Calculated properties

| Compound | System | Method | Remark | Bader charge of C (ground state) [e] | Bader charge of C (with the core hole, counting its charge) [e] | Adsorbate's gain of Bader electrons with the core hole (which overstates the charge transfer) |
|---|---|---|---|---|---|---|
| amorphous SiO₂ surface with OH at an areal density of 4.1 nm⁻² | C atom (in C16H41HfN4; bonded to 3 H and C; C-C 1.52 Å) of reacted Hf(NEt2)4 (turned into C16H41HfN4 (with H from the slab, on O)), adsorbed at an areal density of 0.34/nm² | r²SCAN on r²SCAN+rVV10 geometries | one small patch, and a learned potential made the glass; the surface is metastable, as it has a lower form; other products may be lower | -0.03 | -1.11 | 0.05 |